{"compound": "MnP-type NiGe", "method": "r2SCAN meta-GGA", "net moment [μB/atom]": 0.0}
{"compound": "TaDyB4", "space_group": "P6/mmm", "method": "r2SCAN meta-GGA", "remark": "4f moments left out", "net moment [μB/atom]": 0.0}
{"compound": "SnCs2Br3F3", "space_group": "P2_13", "method": "r2SCAN meta-GGA", "net moment [μB/atom]": 0.0}
{"compound": "In2N", "space_group": "P-3m1", "method": "r2SCAN meta-GGA", "net moment [μB/atom]": 0.0}
{"compound": "In3As2P", "space_group": "I-4m2", "method": "r²SCAN+rVV10", "net moment [μB/atom]": 0.0}
{"compound": "TiPd2O6", "space_group": "Pnnm", "method": "r²SCAN+U", "net moment [μB/atom]": 0.0}
{"compound": "W3In2O12", "space_group": "Pm", "method": "r2SCAN meta-GGA", "net moment [μB/atom]": 0.0}
{"compound": "GeSb2Te4", "space_group": "C2/m", "method": "r²SCAN+rVV10", "net moment [μB/atom]": 0.0}
{"compound": "fcc Ga", "method": "r2SCAN meta-GGA", "net moment [μB/atom]": 0.0}
{"compound": "ordered In1.5Al0.5S3", "space_group": "I4_1/amd", "method": "r2SCAN meta-GGA", "net moment [μB/atom]": 0.0}
{"compound": "Ca2HgGe", "space_group": "Fm-3m", "method": "r2SCAN meta-GGA", "net moment [μB/atom]": 0.0}
{"compound": "AgIn2SbTe2", "space_group": "I-4m2", "method": "r²SCAN+rVV10", "net moment [μB/atom]": 0.0}
{"compound": "TaSn3Nd3PbO14", "space_group": "P3_121", "method": "r2SCAN meta-GGA", "remark": "4f moments left out", "net moment [μB/atom]": 0.0}
{"compound": "Ir4MgSc3", "space_group": "Im-3m", "method": "r2SCAN meta-GGA", "net moment [μB/atom]": 0.0}
{"compound": "PtZrSi", "space_group": "F-43m", "method": "r2SCAN meta-GGA", "net moment [μB/atom]": 0.0}
{"compound": "K4Pt", "space_group": "P4/mcc", "method": "r²SCAN+rVV10", "net moment [μB/atom]": 0.0}